DFT results

TaNbP2 in Imm2, S substituting for P (next to 4 Nb and 2 Ta), 1 in 18 by PBEsol → cell parameter a 3.304 Å, lattice parameter b 3.309 Å, c-axis length 11.33 Å, mean dopant–neighbour distance over the 6 closest atoms 2.513 Å, ΔV/V (per-atom volumes) -0.105 %
diamond-cubic Ge in Fd-3m, (111) surface, 9.9 Å film, hydrogen-capped by r2SCAN → calculated Eg (direct) 0.765 eV
hexagonal close-packed Rh by LDA → N(E) within ~0.2 eV of EF 1.536 states/eV per atom, ⟨vF⟩ 4.290 10⁵ m/s
In1 Lu2 O6 Sb1 in R3 by PBEsol → polycrystalline longitudinal sound velocity 4.953 km s⁻¹, transverse sound velocity vt of the polycrystalline aggregate 2.468 km s⁻¹, Debye temperature (elastic) 344.7 K
Mo1 W2 in C2/m, (100) face, 19.1 Å film by r2SCAN → N(E) within ~0.2 eV of EF 0.719 states/eV per atom
O4 Sn1 V1 in Cmmm by HSE06 → net magnetic moment μ 0.2 Bohr magnetons per atom
Y6InAlN8 in C2/m, neutral Li interstitial, 32-atom cell, from the pure elements by WC (remark: doubtful: it includes the strain energy of another functional's geometry) → energy of formation 2.8 eV
NbRe3S4Te4 in R3m, neutral Te vacancy (next to 3 Re), 24-atom cell by PBEsol → N(E) within ~0.4 eV of EF 0.451 states/eV per atom
L10 IrMn, substitutional titanium on the manganese site, 1 in 16 by PBE → cell parameter a 2.727 Å, c-axis length 3.609 Å, mean dopant–neighbour distance over the 12 closest atoms 2.703 Å, ΔV/V (per-atom volumes) 1.071 %
Ru2 S2 Se1 Sn1 in Pc, (010) face, 18.1 Å film by PET-MAD-S 1.6 (machine-learned potential) → γ_surf 1.0 J/m2
In1 K1 Te2 in I4/mcm, (101) face, 11.4 Å film by rSCAN → E_vac − E_VBM 5.1 eV
Mg2SnGeO6 in R3, neutral Sn vacancy, 40-atom cell, from the pure elements by MACE-MPA-0 (machine-learned potential) → energy of formation 10.2 eV
hexagonal GaN, substitutional carbon on the nitrogen site, 1 in 18 by PBE → cell parameter a 3.221 Å, c-axis length 5.270 Å, mean dopant–neighbour distance over the 4 closest atoms 1.972 Å, ΔV/V (per-atom volumes) 0.852 %
PtCuSn2 in P-3m1 by PET-OMAD-S (machine-learned potential) → formation energy from the elements -0.4 eV/atom
Bi2 Se1 Te2 in R3m, ultrathin sheet, 2 layers by LDA (remark: doubtful) → CBM depth below vacuum 5.4 eV
As2 In3 Sb1 in I4̄m2, neutral arsenic self-interstitial, 30-atom cell, from the pure elements by PET-OMAD-S (machine-learned potential) → energy of formation 2.0 eV
Ge1 Ni3 Pd3 Si2 in P6̄, substitutional indium on the silicon site (next to 6 Ni and 3 Pd), 25% In by WC → N(E) within ~0.4 eV of EF 0.370 states/eV per atom
Hf1 N2 V1 in P6̄m2, (112̄0) face, 4.4 Å film by PBEsol → average nearest-neighbor distance ⟨dNN⟩ 1.932 Å, slab thickness between the outermost nuclei 2.968 Å, smallest interatomic separation 1.852 Å
Nb2 O5, neutral oxygen vacancy (site 1 of 5) in a sheet, 28-atom cell by r2SCAN → calculated largest spacing between adjacent energy levels near the Fermi level 2.414 eV, calculated energy separation between the highest filled and lowest empty states 0.591 eV
tetragonal WSi2 in I4/mmm, (110) surface, 13.6 Å film by PBEsol → γ_surf 2.5 J/m2
SnGe4STe4 in R3m, (11-20) surface, 6.3 Å film by r2SCAN → CBM depth below vacuum 4.2 eV
Ca3 Sr1 in Pm3̄m, (111) face, 12.9 Å film by r2SCAN → vacuum work function 3.0 eV
diamond cubic Si, (111) face, 12.6 Å film, hydrogen-capped by r2SCAN → distance between the slab's top and bottom atomic planes, not counting H 10.16 Å, shortest distance between non-H atoms 2.351 Å
Ba1 Ga1 La1 O4 in P2₁2₁2₁, substitutional cadmium on the gallium site, 1 in 4 by PBE → calculated largest spacing between adjacent energy levels near the Fermi level 3.079 eV, calculated energy separation between the highest filled and lowest empty states 0.193 eV
As1 Ga4 In4 P2 Sb5 in Fmm2 by PET-OMat-S (machine-learned potential) → formation energy from the elements -0.1 eV/atom
CdZn2Te3 in P3m1, (11-20) surface, 4.5 Å film by PBEsol (remark: doubtful: it includes the strain energy of another functional's geometry) → γ_surf 0.3 J/m2
InBP2 in R3m, (11-20) surface, 3.6 Å film by PBEsol → γ_surf 0.3 J/m2
S1 Se1 Zr1 in R3m, ultrathin sheet, 2 layers by PBE+D3(BJ) (remark: doubtful) → CBM depth below vacuum 5.9 eV
Mg1 O6 Ta2 in P4₂/mnm, (001) face, 13.8 Å film by PBEsol → E_vac − E_VBM 7.5 eV
PbB2GeO6 in R-3, In substituting for Pb, 1 in 4 by PBE → cell parameter a 4.838 Å, c-axis length 16.69 Å, mean dopant–neighbour distance over the 6 closest atoms 2.526 Å, ΔV/V (per-atom volumes) -1.359 %
β-Ga₂O₃ in C2/m, (100) face, 11.9 Å film by HSE06@PBE → calculated Eg (direct) 3.949 eV [measured: bulk Ga2O3 (β, C2/m): smallest direct gap = 4.9 eV (ARPES)]
Cd3 S1 Se2 in P3̄m1, neutral selenium on the sulfur site, 24-atom cell, from the pure elements by PBEsol → energy of formation 0.2 eV